Q: What does G₀W₀@r²SCAN give for ZnMoO4 (P2/c)?
A: The computed minimum direct gap minus fundamental gap from G0W0, excluding exciton binding is 0.00 eV.

Q: What does G₀W₀@r²SCAN give for c-boron phosphide?
A: The computed minimum direct gap minus fundamental gap from G0W0, excluding exciton binding is 2.38 eV.

Task: estimate the G₀W₀@r²SCAN result for BaIn4Te7 (Pmn2_1, orthorhombic).
Answer: computed minimum direct gap minus fundamental gap from G0W0, excluding exciton binding 0.00 eV

Task: estimate the G₀W₀@r²SCAN result for RbInTe2 (I4/mcm, tetragonal).
Answer: computed minimum direct gap minus fundamental gap from G0W0, excluding exciton binding 0.28 eV

Task: estimate the G₀W₀@r²SCAN result for BaGa2GeS6 (BGGS) (P1, triclinic).
Answer: computed minimum direct gap minus fundamental gap from G0W0, excluding exciton binding 0.00 eV

Task: estimate the G₀W₀@r²SCAN result for CaSi7N10 (Pc, monoclinic).
Answer: computed minimum direct gap minus fundamental gap from G0W0, excluding exciton binding 0.13 eV

Q: What does G₀W₀@r²SCAN give for GaOF (P4_12_12, tetragonal)?
A: The computed minimum direct gap minus fundamental gap from G0W0, excluding exciton binding is 0.00 eV.

Task: estimate the G₀W₀@r²SCAN result for scheelite-type BaMoO4 (I41/a).
Answer: computed minimum direct gap minus fundamental gap from G0W0, excluding exciton binding 0.00 eV

Task: estimate the G₀W₀@r²SCAN result for HfZrO4 (HZO) (P2_1/c, monoclinic).
Answer: computed minimum direct gap minus fundamental gap from G0W0, excluding exciton binding 0.00 eV

Task: estimate the G₀W₀@r²SCAN result for Ba3AlS4Cl (Pnma, orthorhombic).
Answer: computed minimum direct gap minus fundamental gap from G0W0, excluding exciton binding 0.12 eV

Task: estimate the G₀W₀@r²SCAN result for Li4Ca(BO3)2 (Pnnm, orthorhombic).
Answer: computed minimum direct gap minus fundamental gap from G0W0, excluding exciton binding 0.00 eV

Q: What does G₀W₀@r²SCAN give for Ba3Sr4O7 (Immm)?
A: The computed minimum direct gap minus fundamental gap from G0W0, excluding exciton binding is 0.02 eV.

Task: estimate the G₀W₀@r²SCAN result for beta-yttrium fluoride.
Answer: computed minimum direct gap minus fundamental gap from G0W0, excluding exciton binding 0.00 eV

Q: What does G₀W₀@r²SCAN give for BaCaGe (Pnma, orthorhombic)?
A: The computed minimum direct gap minus fundamental gap from G0W0, excluding exciton binding is 0.00 eV.

Q: What does G₀W₀@r²SCAN give for monoclinic strontium aluminate?
A: The computed minimum direct gap minus fundamental gap from G0W0, excluding exciton binding is 0.09 eV.

Task: estimate the G₀W₀@r²SCAN result for CaBeAsF (P4/nmm, tetragonal).
Answer: computed minimum direct gap minus fundamental gap from G0W0, excluding exciton binding 0.00 eV